Simulation summary

| Formula | Functional | Remark | Result |
|---|---|---|---|
| pseudomorphic Mo film on the bare Ti-terminated TiN(111) surface | PBEsol | the same calculation in r2SCAN+rVV10 missed its lab check on wetting; the slab's magnetism may be an artefact | film growth energy per atom for ML 1 with unstrained bulk metal as the reference (negative sign = wetting) 0.73 eV; ΔEf (ML 2) per atom vs. unstrained bulk metal -0.06 eV; ΔEf (ML 3) per atom vs. unstrained bulk metal 0.49 eV; Δγ for the first monolayer, bulk-metal reference 1.52 J m⁻²; cohesive energy per atom of the first monolayer on the substrate, including film–substrate bonding, vs. free atoms (positive = bound) 6.39 eV |
| pseudomorphic Mo on Rh(100) | RPBE | the same calculation in r2SCAN+rVV10 missed its lab check on wetting | film growth energy per atom for ML 1 with unstrained bulk metal as the reference (negative sign = wetting) 0.33 eV; ΔEf (ML 2) per atom vs. unstrained bulk metal 0.03 eV; Δγ for the first monolayer, bulk-metal reference 0.71 J m⁻²; cohesive energy per atom of the first monolayer on the substrate, including film–substrate bonding, vs. free atoms (positive = bound) 5.32 eV; burial energy per atom of the first monolayer, below the substrate's top layer -1.01 eV |
| pseudomorphic Pt on Nb(110) | r2SCAN+rVV10 | this method missed its lab check on wetting | film growth energy per atom for ML 1 with unstrained bulk metal as the reference (negative sign = wetting) -1.09 eV; ΔEf (ML 2) per atom vs. unstrained bulk metal 0.43 eV; ΔEf (ML 3) per atom vs. unstrained bulk metal 0.21 eV; Δγ for the first monolayer, bulk-metal reference -2.28 J m⁻²; cohesive energy per atom of the first monolayer on the substrate, including film–substrate bonding, vs. free atoms (positive = bound) 7.20 eV; burial energy per atom of the first monolayer, below the substrate's top layer 0.43 eV |
| Pd lattice-matched in-plane to an Ir(110) substrate | RPBE | the same calculation in r2SCAN+rVV10 missed its lab check on wetting; this method wrongly makes the bulk metal magnetic | film growth energy per atom for ML 1 with unstrained bulk metal as the reference (negative sign = wetting) -0.61 eV; ΔEf (ML 2) per atom vs. unstrained bulk metal -0.14 eV; ΔEf (ML 3) per atom vs. unstrained bulk metal 0.08 eV; Δγ for the first monolayer, bulk-metal reference -0.92 J m⁻² |
| Co lattice-matched in-plane to an Os(0001) substrate | r2SCAN+rVV10 | this method missed its lab check on wetting; the reference is hcp Co, though this method puts fcc lower | film growth energy per atom for ML 1 with unstrained bulk metal as the reference (negative sign = wetting) -0.07 eV; ΔEf (ML 2) per atom vs. unstrained bulk metal 0.14 eV; ΔEf (ML 3) per atom vs. unstrained bulk metal 0.20 eV; Δγ for the first monolayer, bulk-metal reference -0.16 J m⁻² |
| pseudomorphic Ag overlayer on single-layer MoS2 | r2SCAN+rVV10 | this method missed its lab check on wetting | film growth energy per atom for ML 1 with unstrained bulk metal as the reference (negative sign = wetting) 0.96 eV; ΔEf (ML 2) per atom vs. unstrained bulk metal 0.15 eV; ΔEf (ML 3) per atom vs. unstrained bulk metal 0.02 eV; Δγ for the first monolayer, bulk-metal reference 1.76 J m⁻²; cohesive energy per atom of the first monolayer on the substrate, including film–substrate bonding, vs. free atoms (positive = bound) 2.21 eV |
| Nb lattice-matched in-plane to an W(100) substrate | RPBE | the same calculation in r2SCAN+rVV10 missed its lab check on wetting | film growth energy per atom for ML 1 with unstrained bulk metal as the reference (negative sign = wetting) -0.85 eV; ΔEf (ML 2) per atom vs. unstrained bulk metal -0.05 eV; ΔEf (ML 3) per atom vs. unstrained bulk metal -0.09 eV; Δγ for the first monolayer, bulk-metal reference -1.34 J m⁻²; cohesive energy per atom of the first monolayer on the substrate, including film–substrate bonding, vs. free atoms (positive = bound) 7.24 eV; burial energy per atom of the first monolayer, below the substrate's top layer 0.88 eV |
| Al lattice-matched in-plane to an Ti(0001) substrate | r2SCAN+rVV10 | this method missed its lab check on wetting; the slab's magnetism may be an artefact | film growth energy per atom for ML 1 with unstrained bulk metal as the reference (negative sign = wetting) -0.77 eV; ΔEf (ML 2) per atom vs. unstrained bulk metal -0.01 eV; ΔEf (ML 3) per atom vs. unstrained bulk metal 0.04 eV; Δγ for the first monolayer, bulk-metal reference -1.65 J m⁻²; cohesive energy per atom of the first monolayer on the substrate, including film–substrate bonding, vs. free atoms (positive = bound) 4.50 eV; burial energy per atom of the first monolayer, below the substrate's top layer 0.29 eV |
| pseudomorphic Au on Ir(100) | PBEsol | the same calculation in r2SCAN+rVV10 missed its lab check on wetting | film growth energy per atom for ML 1 with unstrained bulk metal as the reference (negative sign = wetting) -0.54 eV; ΔEf (ML 2) per atom vs. unstrained bulk metal 0.01 eV; ΔEf (ML 3) per atom vs. unstrained bulk metal 0.04 eV; Δγ for the first monolayer, bulk-metal reference -1.19 J m⁻²; cohesive energy per atom of the first monolayer on the substrate, including film–substrate bonding, vs. free atoms (positive = bound) 4.28 eV; burial energy per atom of the first monolayer, below the substrate's top layer 1.64 eV |
| Co lattice-matched in-plane to an Ir(100) substrate | rev-vdW-DF2 | the same calculation in r2SCAN+rVV10 missed its lab check on wetting | film growth energy per atom for ML 1 with unstrained bulk metal as the reference (negative sign = wetting) -0.06 eV; ΔEf (ML 2) per atom vs. unstrained bulk metal 0.08 eV; ΔEf (ML 3) per atom vs. unstrained bulk metal 0.08 eV; Δγ for the first monolayer, bulk-metal reference -0.12 J m⁻²; cohesive energy per atom of the first monolayer on the substrate, including film–substrate bonding, vs. free atoms (positive = bound) 5.23 eV; burial energy per atom of the first monolayer, below the substrate's top layer 0.18 eV |
| Ni lattice-matched in-plane to an Au(110) substrate | rev-vdW-DF2 | the same calculation in r2SCAN+rVV10 missed its lab check on wetting; includes a change of the substrate itself; a form with a torn or sheared substrate is lower | film growth energy per atom for ML 1 with unstrained bulk metal as the reference (negative sign = wetting) 0.72 eV; Δγ for the first monolayer, bulk-metal reference 0.95 J m⁻²; burial energy per atom of the first monolayer, below the substrate's top layer -0.14 eV |
| pseudomorphic Ti on Os(0001) | r2SCAN+rVV10 | this method missed its lab check on wetting | film growth energy per atom for ML 1 with unstrained bulk metal as the reference (negative sign = wetting) -0.51 eV; ΔEf (ML 2) per atom vs. unstrained bulk metal 0.07 eV; ΔEf (ML 3) per atom vs. unstrained bulk metal 0.18 eV; Δγ for the first monolayer, bulk-metal reference -1.27 J m⁻²; cohesive energy per atom of the first monolayer on the substrate, including film–substrate bonding, vs. free atoms (positive = bound) 5.39 eV; burial energy per atom of the first monolayer, below the substrate's top layer -0.24 eV |
| Os lattice-matched in-plane to an Mg(0001) substrate | PBEsol | the same calculation in r2SCAN+rVV10 missed its lab check on wetting | film growth energy per atom for ML 1 with unstrained bulk metal as the reference (negative sign = wetting) 3.08 eV; ΔEf (ML 2) per atom vs. unstrained bulk metal 0.76 eV; ΔEf (ML 3) per atom vs. unstrained bulk metal 0.84 eV; Δγ for the first monolayer, bulk-metal reference 5.64 J m⁻²; cohesive energy per atom of the first monolayer on the substrate, including film–substrate bonding, vs. free atoms (positive = bound) 6.39 eV; burial energy per atom of the first monolayer, below the substrate's top layer -1.52 eV |
| Au lattice-matched in-plane to an Mo(110) substrate | r2SCAN+rVV10 | this method missed its lab check on wetting | film growth energy per atom for ML 1 with unstrained bulk metal as the reference (negative sign = wetting) -0.59 eV; ΔEf (ML 2) per atom vs. unstrained bulk metal -0.04 eV; ΔEf (ML 3) per atom vs. unstrained bulk metal 0.06 eV; Δγ for the first monolayer, bulk-metal reference -1.34 J m⁻²; cohesive energy per atom of the first monolayer on the substrate, including film–substrate bonding, vs. free atoms (positive = bound) 4.40 eV; burial energy per atom of the first monolayer, below the substrate's top layer 1.42 eV |
| Ta lattice-matched in-plane to an Pd(110) substrate | PBEsol | the same calculation in r2SCAN+rVV10 missed its lab check on wetting | film growth energy per atom for ML 1 with unstrained bulk metal as the reference (negative sign = wetting) -0.04 eV; ΔEf (ML 2) per atom vs. unstrained bulk metal 0.12 eV; ΔEf (ML 3) per atom vs. unstrained bulk metal 0.09 eV; Δγ for the first monolayer, bulk-metal reference -0.06 J m⁻²; cohesive energy per atom of the first monolayer on the substrate, including film–substrate bonding, vs. free atoms (positive = bound) 8.97 eV; burial energy per atom of the first monolayer, below the substrate's top layer -1.31 eV |
| pseudomorphic Nb film on the bare W-terminated WC(0001) surface | r2SCAN+rVV10 | this method missed its lab check on wetting | film growth energy per atom for ML 1 with unstrained bulk metal as the reference (negative sign = wetting) -0.10 eV; ΔEf (ML 2) per atom vs. unstrained bulk metal 0.09 eV; ΔEf (ML 3) per atom vs. unstrained bulk metal 0.08 eV; Δγ for the first monolayer, bulk-metal reference -0.21 J m⁻²; cohesive energy per atom of the first monolayer on the substrate, including film–substrate bonding, vs. free atoms (positive = bound) 6.86 eV |
| Ta lattice-matched in-plane to an Ru(0001) substrate | PBEsol | the same calculation in r2SCAN+rVV10 missed its lab check on wetting | film growth energy per atom for ML 1 with unstrained bulk metal as the reference (negative sign = wetting) 0.21 eV; ΔEf (ML 2) per atom vs. unstrained bulk metal 0.31 eV; ΔEf (ML 3) per atom vs. unstrained bulk metal 0.46 eV; Δγ for the first monolayer, bulk-metal reference 0.55 J m⁻²; cohesive energy per atom of the first monolayer on the substrate, including film–substrate bonding, vs. free atoms (positive = bound) 8.72 eV; burial energy per atom of the first monolayer, below the substrate's top layer -0.09 eV |
| Ru lattice-matched in-plane to an Ir(111) substrate | rev-vdW-DF2 | the same calculation in r2SCAN+rVV10 missed its lab check on wetting | film growth energy per atom for ML 1 with unstrained bulk metal as the reference (negative sign = wetting) 0.22 eV; ΔEf (ML 2) per atom vs. unstrained bulk metal -0.11 eV; ΔEf (ML 3) per atom vs. unstrained bulk metal -0.04 eV; Δγ for the first monolayer, bulk-metal reference 0.55 J m⁻²; cohesive energy per atom of the first monolayer on the substrate, including film–substrate bonding, vs. free atoms (positive = bound) 6.94 eV; burial energy per atom of the first monolayer, below the substrate's top layer -0.35 eV |
| Ru lattice-matched in-plane to an Rh(100) substrate | rev-vdW-DF2 | the same calculation in r2SCAN+rVV10 missed its lab check on wetting | film growth energy per atom for ML 1 with unstrained bulk metal as the reference (negative sign = wetting) 0.46 eV; ΔEf (ML 2) per atom vs. unstrained bulk metal -0.02 eV; ΔEf (ML 3) per atom vs. unstrained bulk metal 0.16 eV; Δγ for the first monolayer, bulk-metal reference 1.01 J m⁻²; cohesive energy per atom of the first monolayer on the substrate, including film–substrate bonding, vs. free atoms (positive = bound) 6.70 eV; burial energy per atom of the first monolayer, below the substrate's top layer -0.50 eV |
| Ni lattice-matched in-plane to an Al(100) substrate | r2SCAN+rVV10 | this method missed its lab check on wetting | film growth energy per atom for ML 1 with unstrained bulk metal as the reference (negative sign = wetting) -0.08 eV; ΔEf (ML 2) per atom vs. unstrained bulk metal 0.44 eV; ΔEf (ML 3) per atom vs. unstrained bulk metal 0.02 eV; Δγ for the first monolayer, bulk-metal reference -0.15 J m⁻²; cohesive energy per atom of the first monolayer on the substrate, including film–substrate bonding, vs. free atoms (positive = bound) 4.93 eV; burial energy per atom of the first monolayer, below the substrate's top layer -1.01 eV |
| pseudomorphic Fe on Ti(0001) | RPBE | the same calculation in r2SCAN+rVV10 missed its lab check on wetting; the slab's magnetism may be an artefact | film growth energy per atom for ML 1 with unstrained bulk metal as the reference (negative sign = wetting) 0.22 eV; ΔEf (ML 2) per atom vs. unstrained bulk metal 0.31 eV; ΔEf (ML 3) per atom vs. unstrained bulk metal 0.40 eV; Δγ for the first monolayer, bulk-metal reference 0.47 J m⁻²; cohesive energy per atom of the first monolayer on the substrate, including film–substrate bonding, vs. free atoms (positive = bound) 4.05 eV; burial energy per atom of the first monolayer, below the substrate's top layer -0.12 eV |
| pseudomorphic Os on monolayer h-BN | rev-vdW-DF2 | the same calculation in r2SCAN+rVV10 missed its lab check on wetting | film growth energy per atom for ML 1 with unstrained bulk metal as the reference (negative sign = wetting) 2.52 eV; ΔEf (ML 2) per atom vs. unstrained bulk metal 0.51 eV; ΔEf (ML 3) per atom vs. unstrained bulk metal 0.92 eV; Δγ for the first monolayer, bulk-metal reference 7.40 J m⁻²; cohesive energy per atom of the first monolayer on the substrate, including film–substrate bonding, vs. free atoms (positive = bound) 6.20 eV |
| Pt lattice-matched in-plane to an Mg(0001) substrate | rev-vdW-DF2 | the same calculation in r2SCAN+rVV10 missed its lab check on wetting | film growth energy per atom for ML 1 with unstrained bulk metal as the reference (negative sign = wetting) 0.01 eV; ΔEf (ML 2) per atom vs. unstrained bulk metal 0.95 eV; ΔEf (ML 3) per atom vs. unstrained bulk metal 0.15 eV; Δγ for the first monolayer, bulk-metal reference 0.03 J m⁻²; burial energy per atom of the first monolayer, below the substrate's top layer -1.07 eV |
| pseudomorphic Au on TiN(111), θ_O = 1 ML on the sites of the next N plane | PBEsol | the same calculation in r2SCAN+rVV10 missed its lab check on wetting; an idealized termination | film growth energy per atom for ML 1 with unstrained bulk metal as the reference (negative sign = wetting) 0.89 eV; ΔEf (ML 2) per atom vs. unstrained bulk metal 0.15 eV; ΔEf (ML 3) per atom vs. unstrained bulk metal 0.01 eV; Δγ for the first monolayer, bulk-metal reference 1.84 J m⁻²; cohesive energy per atom of the first monolayer on the substrate, including film–substrate bonding, vs. free atoms (positive = bound) 2.84 eV |
| pseudomorphic Ni on monolayer h-BN | rev-vdW-DF2 | the same calculation in r2SCAN+rVV10 missed its lab check on wetting; a layer relaxed to another structure in this method | film growth energy per atom for ML 1 with unstrained bulk metal as the reference (negative sign = wetting) 1.38 eV; ΔEf (ML 2) per atom vs. unstrained bulk metal -0.09 eV; Δγ for the first monolayer, bulk-metal reference 4.06 J m⁻² |
| coherently strained W film on bare cubic TaN(100) | PBEsol | the same calculation in r2SCAN+rVV10 missed its lab check on wetting; depends on the slab's thickness, as the crystal is unstable; a soft, vacancy-free slab, unlike the real crystal; the slab's layers can slide, which moves energies by 0.2 eV | film growth energy per atom for ML 1 with unstrained bulk metal as the reference (negative sign = wetting) 1.81 eV; Δγ for the first monolayer, bulk-metal reference 3.01 J m⁻²; cohesive energy per atom of the first monolayer on the substrate, including film–substrate bonding, vs. free atoms (positive = bound) 7.33 eV |
| pseudomorphic Mg on clean TiC(100) | RPBE | the same calculation in r2SCAN+rVV10 missed its lab check on wetting | film growth energy per atom for ML 1 with unstrained bulk metal as the reference (negative sign = wetting) -0.29 eV; ΔEf (ML 2) per atom vs. unstrained bulk metal 0.08 eV; ΔEf (ML 3) per atom vs. unstrained bulk metal 0.05 eV; Δγ for the first monolayer, bulk-metal reference -0.50 J m⁻²; cohesive energy per atom of the first monolayer on the substrate, including film–substrate bonding, vs. free atoms (positive = bound) 1.63 eV |
| Ti lattice-matched in-plane to an Nb(100) substrate | r2SCAN+rVV10 | this method missed its lab check on wetting | film growth energy per atom for ML 1 with unstrained bulk metal as the reference (negative sign = wetting) -0.49 eV; ΔEf (ML 2) per atom vs. unstrained bulk metal 0.22 eV; ΔEf (ML 3) per atom vs. unstrained bulk metal 0.06 eV; Δγ for the first monolayer, bulk-metal reference -0.72 J m⁻²; cohesive energy per atom of the first monolayer on the substrate, including film–substrate bonding, vs. free atoms (positive = bound) 5.36 eV; burial energy per atom of the first monolayer, below the substrate's top layer 0.63 eV |
| W lattice-matched in-plane to an Ag(111) substrate | RPBE | the same calculation in r2SCAN+rVV10 missed its lab check on wetting | film growth energy per atom for ML 1 with unstrained bulk metal as the reference (negative sign = wetting) 2.33 eV; ΔEf (ML 2) per atom vs. unstrained bulk metal -0.31 eV; ΔEf (ML 3) per atom vs. unstrained bulk metal 0.56 eV; Δγ for the first monolayer, bulk-metal reference 4.86 J m⁻²; cohesive energy per atom of the first monolayer on the substrate, including film–substrate bonding, vs. free atoms (positive = bound) 5.33 eV; burial energy per atom of the first monolayer, below the substrate's top layer -0.58 eV |
| pseudomorphic Rh on Cu(111) | rev-vdW-DF2 | the same calculation in r2SCAN+rVV10 missed its lab check on wetting | film growth energy per atom for ML 1 with unstrained bulk metal as the reference (negative sign = wetting) 0.40 eV; ΔEf (ML 2) per atom vs. unstrained bulk metal 0.25 eV; ΔEf (ML 3) per atom vs. unstrained bulk metal 0.22 eV; Δγ for the first monolayer, bulk-metal reference 1.13 J m⁻²; cohesive energy per atom of the first monolayer on the substrate, including film–substrate bonding, vs. free atoms (positive = bound) 5.71 eV; burial energy per atom of the first monolayer, below the substrate's top layer -0.09 eV |
| Ag lattice-matched in-plane to an Hf(0001) substrate | rev-vdW-DF2 | the same calculation in r2SCAN+rVV10 missed its lab check on wetting | film growth energy per atom for ML 1 with unstrained bulk metal as the reference (negative sign = wetting) -0.45 eV; ΔEf (ML 2) per atom vs. unstrained bulk metal 0.12 eV; ΔEf (ML 3) per atom vs. unstrained bulk metal 0.16 eV; Δγ for the first monolayer, bulk-metal reference -0.82 J m⁻²; cohesive energy per atom of the first monolayer on the substrate, including film–substrate bonding, vs. free atoms (positive = bound) 3.22 eV; burial energy per atom of the first monolayer, below the substrate's top layer 0.90 eV |
| pseudomorphic Ru on clean ZrN(100) | RPBE | the same calculation in r2SCAN+rVV10 missed its lab check on wetting | film growth energy per atom for ML 1 with unstrained bulk metal as the reference (negative sign = wetting) 1.53 eV; Δγ for the first monolayer, bulk-metal reference 2.35 J m⁻²; cohesive energy per atom of the first monolayer on the substrate, including film–substrate bonding, vs. free atoms (positive = bound) 4.44 eV |